DFT results

HSE06 run on (110)-oriented Cd₂ZnSe₃ surface (No. 36), 4.1 Å film finished: mean nearest-neighbour (NN) spacing = 2.481 angstrom, separation of the film's two opposite outermost atomic planes = 3.384 angstrom, minimum nearest-neighbour distance = 2.384 angstrom
r2SCAN run on RbK₂I₃ (No. 71), strontium incorporated on the potassium sublattice, 1 in 10 finished: substitution energy E_sub = 1.41 eV
PBEsol run on Ti₃SiO₈ (No. 156) finished: computed VBM–CBM gap = 3.39 eV
HSE06 run on MoTe₂ (No. 187), two-dimensional crystal, 1 layer finished: ionization energy = 5.17 eV; vs expt.: MoTe2 (P63/mmc): ionisation energy 4.9 eV ((0001) face, photoemission)